Calculated properties

Crystal	Case	Method	Remark	Relative energy of substitutional O, referenced to the most stable O state there [eV]	Energy of the O interstitial relative to the lowest-energy O configuration there [eV]
O diffusion along the (10-12)[1-210] symmetric tilt grain boundary in hcp Ru	-	r²SCAN	this method missed its lab check	0.47	0.00
O diffusion along the coincidence interface of Rh(111) with Al-terminated α-Al2O3(0001)	near-coincidence 3:1 cell, rotated through 30°, Al₂O₃ layer under -2.2% and -2.2% in-plane strain	GGA-PBEsol	the same calculation in r2SCAN missed its lab check; an idealized interface; the cell's two interfaces act on each other across the thin layer	0.04	0.00
diffusion of O through the fcc Rh lattice	-	GGA-PBEsol	the same calculation in r2SCAN missed its lab check	0.25	0.00